Calculated properties

- LiBaLaTeO$_6$ (F-43m), P = 16 GPa: HSE06@PBE computed band gap 5.91 eV
- Ti$_3$CN$_2$ (P-3m1), biaxially strained by +1.6% in the (0001) plane, cell otherwise fixed: MACE-MPA-0 (machine-learned potential) energy relative to the unstrained cell 9.950 meV/atom, mean in-plane stress, positive in tension 9.848 GPa
- NbSe$_2$Br$_2$ (C2/m), +1.2% (001) biaxial strain: r2SCAN+D3(BJ)-ATM (remark: doubtful) hole mass (harmonic mean over directions) 1.635 m_e
- cubic CsSnBr3 (Pm-3m): DFT-PBEsol (remark: doubtful: the gap is so narrow that the bands may be inverted) electron effective mass 0.07 electron masses